PBEsol on HSE06 geometries gives a complex of a C-on-Si antisite defect and a Ti-on-Si substitution (C<sub>Si</sub>–Ti<sub>Si</sub>) in 4H-silicon carbide (P6<sub>3</sub>mc, #186) (4H polytype, charge -1, spin 1/2, on the quasi-cubic site of Si and the quasi-cubic site of Si, about C1 symmetry, nucleus: Si with 4 C at 1.84 to 1.91 Å, 3.01 Å from the atom with the most spin) (remark: rough, as it's sensitive to the k-mesh; the isotropic part lacks core polarization) a ²⁹Si Fermi contact term of -16.4 MHz and an anisotropic ²⁹Si hyperfine constant b (A∥ = a + 2b) of 0.15 MHz.
HSE06 gives a complex of substitutional Pt and substitutional Te (Pt<sub>Si</sub>–Te<sub>Si</sub>) in c-silicon (charge +1, spin 1/2, about Cs symmetry, nucleus: Si with 4 Si at 2.35 to 2.37 Å, 3.88 Å from the atom with the most spin, mean of 2 alike) (remark: the isotropic part lacks core polarization) a ²⁹Si Fermi contact term of -33.9 MHz and an anisotropic ²⁹Si hyperfine constant b (A∥ = a + 2b) of -5.03 MHz.